Calculated properties

Calculations on a neutral Fe vacancy (next to 2 Mn and 6 Si) in MnFeSi (P3m1) (36-atom cell) with r2SCAN+rVV10 (remark: not the ground state; doubtful: the moment doesn't fit the electron count, so bands are partly filled on this k-mesh) yield a net spin moment of the cell of 16.94 μB and a largest spin moment on one atom of 2.920 μB.